Simulation summary

We ran PBEsol+DMFT on NiAg₆ [R-3m, No. 166] and found that its maximum long-time d-shell magnetic moment in the paramagnetic phase is 0.410 μB, its largest equal-time local magnetic moment of any d shell is 0.986 μB and its quasiparticle mass enhancement 1/Z is 1.798.

We ran HSE06 on CdSn₄S₂Te₃ [I4/mmm, No. 139] and found that its formation energy from the elements is -0.3 eV/atom.

When ScHfTi₂N₄ [P2/m, No. 10] is calculated with PET-OMat-S (machine-learned potential), the VRH shear modulus G is 160.1 GPa, the isotropic Young's modulus in the Voigt–Reuss–Hill (VRH) scheme is 393.2 GPa, the Poisson's ratio from the Hill-averaged bulk and shear moduli is 0.229, the polycrystalline longitudinal sound velocity is 7.858 km/s, the transverse acoustic velocity vT in polycrystalline form is 4.662 km/s and the ΘD (elastic) is 700.3 K.

When Cd2CrAl3O8 [R-3m] is calculated with PET-OMat-S (machine-learned potential), the bulk elastic modulus is 170 GPa.